Within PBE0-D3(BJ)//ωB97X-D3(BJ), the gas-phase dissociative electron attachment e⁻ + GaMe2Cl → GaMeCl + CH3⁻ (remark: not checked against measurements) is found to have a thermodynamic threshold energy at 0 K of 3.17 eV.
The band of the antisymmetric C-H stretch of CH2 bonded to two C (mixed with the antisymmetric C-H stretch of CH2 bonded to C and Si; one mode per cell) at the reacting site after the step O-H* + Si(nPr)Cl3 → O-Si(nPr)Cl2* + HCl on amorphous SiO2 surface carrying 4.1 × 10¹⁴ OH/cm² (slab model with a cell area of 1.5 nm²) was studied in r2SCAN+rVV10 (remark: one small patch, and a learned potential made the glass; the product may have lower forms), where its d_avg of the bonds involved in the stretching mode equals 1.096 Å, its Cartesian interatomic force constant along the bond equals 28.9 eV/Å² and its proportion of the band due to the named motion equals 65 %.
the elementary step CH2C(C)CH* + * → CH2CC* + CH* on Ru(0001) was studied in RPBE//rev-vdW-DF2 (remark: not checked against measurements), where its reaction energy with each species adsorbed separately equals -0.49 eV.
Within optB88-vdW//rev-vdW-DF2, surface-bound C2H5 on the (111) facet of platinum (periodic surface cell of 1.29 square nanometres) is found to have an average formation energy per adsorbate with respect to CH4 and H2 gases, 7.0 adsorbates/nm² of 1.08 eV, an average formation energy per adsorbate with respect to CH4 and H2 gases, 7.8 adsorbates/nm² of 1.31 eV and an average formation energy per adsorbate with respect to CH4 and H2 gases, 9.3 adsorbates/nm² of 1.73 eV.
Within LAK on r2SCAN geometries, an O atom (neighbours Zn at 2.00 Å (which has 4 O), Zn at 2.01 Å (4 O), Zn at 2.05 Å (4 O), In at 2.06 Å (4 O); 2.7 Å from the defect) at an O vacancy (charge +1; the missing O was bonded to 3 In; nearest metals In at 2.1 Å, In at 2.1 Å, In at 2.5 Å, Zn at 2.9 Å and In at 3.3 Å) in a-In–Ga–Zn–O with cation ratio In:Ga:Zn = 4:2:3 (remark: not checked against measurements; a learned potential made the glass; it may ionize in a larger cell; this form is never the stable one in HSE06) is found to have a ¹⁷O isotropic hfcc of -90.0 MHz, a ¹⁷O hyperfine tensor eigenvalue closest to zero of -76.0 MHz, an intermediate-magnitude principal value of the ¹⁷O hyperfine tensor of -76.0 MHz and a largest-magnitude ¹⁷O A-tensor principal component of -117 MHz.
a freestanding (100)-oriented HfO2 thin film 2 cation layers thick, cut from the ferroelectric orthorhombic Pca2_1 phase (polar direction c, at the film's own equilibrium in-plane lattice, areas of the bulk-truncated cell, no surface passivation) was studied in r2SCAN on r2SCAN+rVV10 geometries (remark: not checked against measurements; the film left that phase as it relaxed, and what it became depends on the search), where its slab energy in excess of the bulk crystal divided by the total area of both surfaces equals 0.877 J m-2, its E_rel (reference: bulk monoclinic P21/c) equals 753.1 meV per cation and its absolute electrostatic potential energy difference between the vacuum regions on either side of the slab equals 0.00 eV.
Within RPBE//rev-vdW-DF2, P adlayer on the Cu(111) surface (periodic surface cell of 0.9 square nanometres) is found to have an average formation energy per adsorbate with respect to PH3 and H2 gases, 15.5 adsorbates/nm² of -0.05 eV.
AlN (wurtzite), Mg content 25% and Ta content 12.5% of cation sites ((0001)-oriented film at +3% biaxial strain, single Al30Mg12Ta6N48 special quasirandom structure, monodomain) was studied in r2SCAN (remark: the same calculation in r2SCAN+rVV10 missed its lab check; functionals disagree widely), where its piezoelectric modulus d33,f of a laterally clamped film along the surface normal equals 22.75 pm/V.
gallium arsenide (GaAs) [F-43m] (uniaxial strain ⊥ (110), zero transverse strain) was studied in PBEsol (remark: not checked against measurements), where its uniaxial-strain ideal strength σ_ideal at the first Cauchy stress maximum equals 14.3 GPa and its engineering tensile strain at peak stress equals 24 %.
Within HSE06-D3(BJ)//r2SCAN+rVV10, the reaction N-H* + AlMe2(OiPr) → N-AlMe2* + iPrOH (first ligand exchange) on β-Si3N4(0001) surface with 6.0 NH2/nm² and 6.0 NH/nm² (computational cell spanning 1.50 nm^2) (remark: r2SCAN+rVV10 missed its lab check on barriers) is found to have a barrier height ΔE‡ referenced to the adsorbed reactant state of 1.09 eV, a barrier height measured from the separated reactants of -0.80 eV, a ΔE‡_rev (adsorbed products → TS) of 0.31 eV and an overall kinetic barrier (largest E_later − E_earlier over all pairs of states, counting desorption) of 1.97 eV.
Within PBEsol + harmonic transition-state theory on rescaled r2SCAN geometries and vibrations, Cl migration by the interstitial mechanism in CoAl [Pm-3m] (under 1 bar of Cl2, as if the solution stayed dilute and no compound formed) (remark: not checked against measurements; run without spin, though r2SCAN would give the crystal moments; the small cell strains the interstitial, raising its energy; the small cell strains the saddle, raising its energy) is found to have a log₁₀ of the permeability Φ (atoms m⁻¹ s⁻¹) at 100 °C of -77.7, a log₁₀ of the permeability Φ (atoms m⁻¹ s⁻¹) at 400 °C of -35.2 and a log₁₀ of the permeability Φ (atoms m⁻¹ s⁻¹) at 800 °C of -15.5.
wurtzite Zn0.67Mg0.33O with Li on 8.33% of the cation sites and compensating vacancies on 4.17% of the O sites (stress-free, one quasi-random Zn28Mg16Li4O46 cell) was studied in r2SCAN+rVV10, where its mean Bader net atomic charge on zinc equals 1.27 e, its mean Bader net atomic charge on magnesium equals 1.73 e, its mean Bader net atomic charge on lithium equals 0.89 e and its mean Bader net atomic charge on oxygen equals -1.45 e.
An ordered monolayer of the alcohol C18H38O (R-OH → RO* + ½ H2, R = octadecyl) on bare W(110) surface (packing density 4.04 molecules/nm², 2 per supercell) was studied in optB88-vdW on rev-vdW-DF2 geometries (remark: not checked against measurements), where its average reaction energy per adsorbate (uncoated surface and gas as reference, negative = favourable) equals -3.64 eV.
The reaction O-H* + MoOCl4 → O-MoOCl3* + HCl on OH-terminated 4H-SiC(0001) (one OH per surface Si atom) (0.98 nm² supercell, gas pressure 10 Pa) was studied in transition-state theory on r2SCAN+rVV10 (remark: not checked against measurements; on the hexagonally stacked one of this polytype's two terraces), where its E_a,des of the gaseous product at 250 °C (Arrhenius) equals 0.23 eV, its base-10 logarithm of the Arrhenius A factor for release of the gaseous product from the surface, in s⁻¹, at 250 °C equals 14.8 and its log10[k_des(product) (s⁻¹)] at 250 °C equals 12.6.
Within PBE0-D3(BJ)//ωB97X-D3(BJ), the product complex for the gas-phase ligand-exchange reaction MoF5 + BH3 → MoHF4 + BH2F (spin multiplicity 2) (remark: not checked against measurements) is found to have a H(298 K) − ΣH(free reactants, 298 K) of -85.3 kJ mol⁻¹.
Within r2SCAN+rVV10, the etch step Cl2(g) → Cl (on a further Si) + Cl (on a further Si), with the surface's Ge-Si and Ge-Si parted (the first reaction of Cl2 near the Ge-Ge back bond of (*Ge)2(*SiH)GeH) on Si0.5Ge0.5(100)-(2×1), with one H on each dimer atom (1.22 nm² cell) (remark: one random arrangement of the alloy) is found to have a ΔE_ZPE for the barrier measured from the adsorbed state of 0.00 eV, a zero-point energy correction to the transition-state energy, relative to the separated reactants of 0.00 eV and a zero-point energy change upon adsorption prior to reaction of 0 eV.
An O atom (bonded to 1 In, 1 Ga and 2 Zn; 3.32 Å from the defect) at an O vacancy (charge 0; the missing O was bonded to 1 In and 3 Zn; nearest metals Zn at 1.7 Å, Zn at 1.9 Å, In at 2.0 Å, Zn at 2.5 Å and Ga at 3.5 Å) in InGaZnO4 in the amorphous phase was studied in HSE06 on r2SCAN geometries (remark: such values missed their lab check; a learned potential made the glass; it may ionize in a larger cell), where its electric quadrupole coupling constant C_Q of the O-17 nucleus equals -2.39 MHz.
the isolated neutral Se–Pb diatomic system (lowest unrestricted SCF solution located) was studied in scalar-relativistic r2SCAN, where its spin-squared expectation value ⟨S²⟩ at 1.4 Å equals 0.00, its spin-squared expectation value ⟨S²⟩ at 1.5 Å equals 0.00, its spin-squared expectation value ⟨S²⟩ at 1.6 Å equals 0.00, its spin-squared expectation value ⟨S²⟩ at 1.8 Å equals 0.00, its spin-squared expectation value ⟨S²⟩ at 2 Å equals 0.00 and its spin-squared expectation value ⟨S²⟩ at 2.2 Å equals 0.00.
the reaction Al(N(CH3)2)F2* → AlF2* + N(CH3)2* on Al/Ni-terminated NiAl(110) was studied in optB88-vdW//rev-vdW-DF2 (remark: the same calculation in rev-vdW-DF2 missed its lab check), where its E_a from the adsorbed reactant equals 0.99 eV and its transition-state energy referenced to the vapour-phase reactant equals -1.38 eV.
An O atom (bonded to 3 Ga; to 4 Ga without the defect; 2.88 Å from the defect) at an O vacancy holding one H (charge -1; as H on metal; the missing O was bonded to 2 Ga and 2 Zn; nearest metals Ga at 1.4 Å, Ga at 1.7 Å, Ga at 2.1 Å, Ga at 3.0 Å and Ga at 3.6 Å) in amorphous Ga-Zn oxide (Ga:Zn = 5:1) was studied in r2SCAN (remark: such values missed their lab check; a learned potential made the glass; metals trap two of the electrons, and in HSE06 such forms are almost never as stable as charge +1), where its electric quadrupole coupling constant C_Q of the O-17 nucleus equals 4.63 MHz and its electric field gradient asymmetry parameter equals 0.28.
The ligand transfer F* + NbCl5 → Cl* + NbFCl4, which hands Cl to a top Ga atom (originally bonded to 3 F and 2 O) on fluorinated β-Ga2O3(010), with 11.6 F per nm² (1.37 nm² cell) was studied in RPBE//r2SCAN+rVV10 (remark: not checked against measurements; the surface is metastable, as it has a lower form), where its initial-state adsorption energy E_ads (negative values indicate binding) equals -0.22 eV and its energy change from the separated reactants to the products as adsorbed, desorption not included equals 0.37 eV.
Within a collision-limit estimate on CCSD(T)//PBE0-D3(BJ), the gas-phase reaction Pd(mmp)2 → Pd(mmp) + mmp (mmp: 1-methoxy-2-methyl-2-propoxo) (remark: not checked against measurements) is found to have a log10 of an upper bound on the high-pressure rate constant in s⁻¹ at 200 °C of -16.6, a log10 of an upper bound on the high-pressure rate constant in s⁻¹ at 300 °C of -9.8 and a log10 of an upper bound on the high-pressure rate constant in s⁻¹ at 400 °C of -5.0.
the isolated neutral O–V diatomic system (CM-frame energies, classical scattering off the repulsive wall of the lowest electronic state found) was studied in scalar-relativistic ωB97M-V (remark: not checked against measurements), where its momentum transfer cross-section σ_mt at a collision energy of 100 eV equals 1.95 Å², its momentum transfer cross-section σ_mt at a collision energy of 300 eV equals 1.18 Å², its momentum transfer cross-section σ_mt at a collision energy of 1000 eV equals 0.576 Å² and its momentum transfer cross-section σ_mt at a collision energy of 3000 eV equals 0.238 Å².
Within r2SCAN+rVV10, a short-circuited RuAl(110)/Hf0.5Zr0.5O2(001)/RuAl(110) capacitor with a ferroelectric Pca2_1 film (8 cation planes thick, ordered alloy, CsCl-type RuAl strained to fit the film, abrupt single-domain model, polarization counted from cubic fluorite, polarized from bottom to top, with one O moved from the film's outermost layer into the electrode at the top interface, one per 79 Å², neutral cell, planes counted from the interface that the polarization points away from) (remark: not checked against measurements) is found to have a PDOS of cation plane 7 at the Fermi level of 0.0047 per eV per cation and a PDOS of cation plane 8 at the Fermi level of 0.095 per eV per cation.
the gas-phase reaction RuI → Ru + I was studied in a collision-limit estimate on r2SCAN-D4//PBE0-D3(BJ) (remark: not checked against measurements; spin-orbit coupling is treated only roughly), where its log10 of an upper bound on the high-pressure rate constant in s⁻¹ at 200 °C equals -13.4, its log10 of an upper bound on the high-pressure rate constant in s⁻¹ at 300 °C equals -8.5 and its log10 of an upper bound on the high-pressure rate constant in s⁻¹ at 400 °C equals -5.0.
A Si dangling bond (backed by three Si, a model of the Pb1 centre) near the interface of Si4O5N2 layer on Si(001) (1.0 Å into the Si from interface 2, total charge 0, reaction: Si-H → bare Si + H on a nearby anion) was studied in HISS (remark: one path at one site in one model; the same calculation in HSE06 missed its lab check), where its energy barrier from the initial state to the transition state equals 2.18 eV, its reverse barrier equals 0.08 eV and its energy change of the reaction (products minus reactants) equals 2.10 eV.
Within B2GP-PLYP-D3(BJ)//ωB97X-D3(BJ), the gas-phase dissociative ionization e⁻ + Ti(NMe2)3 → Ti(NMe2)2 + NMe2⁺ + 2 e⁻ (remark: not checked against measurements; a ground state's spin is unsure; the ion is taken intact, though it has a lower isomer) is found to have a thermodynamic threshold energy at 0 K of 12.47 eV.
Within PBE0-D3(BJ)//ωB97X-D3(BJ), gaseous TiCl(OMe)2 (name: chlorodimethoxotitanium) (remark: not checked against measurements; a ground state's spin is unsure) is found to have an adiabatic electron affinity (AEA) of 0.58 eV and an anion vertical electron detachment energy (VEDE) of 1.05 eV.
Within ωB97M(2)//PBE0-D3(BJ), the gas-phase reaction ReO3(OiPr) → ReO3H + Me2CO (remark: not checked against measurements) is found to have a ΔH(298 K) of reaction of 128.2 kJ mol⁻¹.
Within RPBE//rev-vdW-DF2, the elementary step MoO2(C2H5)Cl* + * → MoO2Cl* + C2H5* on Mo(110) (remark: this method puts whole depositions too far uphill) is found to have a reaction energy with each species adsorbed separately of -0.38 eV.
the reaction CH3C(C)NH* → CH3CNH* + C* on Rh(111) was studied in harmonic transition-state theory on optB88-vdW//rev-vdW-DF2 (remark: the same calculation in rev-vdW-DF2 missed its lab check on barriers), where its log10 of the forward rate constant in s⁻¹ at 200 °C equals 4.6, its log10 of the forward rate constant in s⁻¹ at 300 °C equals 6.0, its log10 of the forward rate constant in s⁻¹ at 400 °C equals 7.0 and its base-10 logarithm of the per-site reverse rate constant in s⁻¹ at 300 °C and unit coverages equals 6.3.
an Ga atom inserted into amorphous Ti42C17N41 (starting positions at the largest voids, after relaxation, mean over sites) was studied in RPBE on r2SCAN geometries (remark: not checked against measurements; a learned potential made the glass), where its solution energy relative to bulk Ga equals 0.96 eV.